{"compound": "near-interface N dangling bond back-bonded to two Si for Si3N4 on polar Al0.25Ga0.75N faces", "system": "4.8 Å into the amorphous Si3N4 from interface 2, the N face, (000-1), of Al0.25Ga0.75N against Si3N4, total charge 0, reaction: N-H + H′2 → N-H′ + HH′", "method": "r2SCAN+rVV10", "remark": "one path at one site in one model; not checked against measurements", "energy of the initial state with respect to a lone neutral passivated site and a free H2 molecule [eV]": 0.49, "E_FS relative to isolated neutral passivated site + H2(g) [eV]": 0.49}